First-principles data

| compound | case | functional | remark | result |
|---|---|---|---|---|
| substrate-free ZrO2 film with a thickness of 6 cation layers, cut parallel to the (011) plane of the polar Pca21 crystal | polar axis c, bare | r2SCAN+rVV10 | not checked against measurements; it may have no barrier to the lower form; only metastable | effective co-ordination number of cation layer 1, counting inwards from the face with positive bound polarisation charge 4.5; effective co-ordination number of cation layer 2, counting inwards from the face with positive bound polarisation charge 6.2; effective co-ordination number of cation layer 3, counting inwards from the face with positive bound polarisation charge 6.4; effective co-ordination number of cation layer 4, counting inwards from the face with positive bound polarisation charge 6.6; effective co-ordination number of cation layer 5, counting inwards from the face with positive bound polarisation charge 6.2; effective co-ordination number of cation layer 6, counting inwards from the face with positive bound polarisation charge 5.3 |
| free-standing rutile (P42/mnm) GeO2(101) slab with 10 cation layers | bare | r2SCAN+rVV10 | not checked against measurements | eff. coordination no., cation layer 1 from the surface, avg. of both faces 4.1; eff. coordination no., cation layer 2 from the surface, avg. of both faces 6.0; eff. coordination no., cation layer 3 from the surface, avg. of both faces 6.0; eff. coordination no., cation layer 4 from the surface, avg. of both faces 6.0; eff. coordination no., cation layer 5 from the surface, avg. of both faces 6.0 |
| P42/mnm bct AlN (100) film, free-standing, 6 cation layers | indexed on a 5.3 × 5.3 × 3.1 Å cell, 2×1 cell, with 3 H2O taken up on each face per 33 Å² cell | r2SCAN+rVV10 | not checked against measurements | eff. coordination no., cation layer 1 from the surface, avg. of both faces 4.2; eff. coordination no., cation layer 2 from the surface, avg. of both faces 4.0; eff. coordination no., cation layer 3 from the surface, avg. of both faces 4.0 |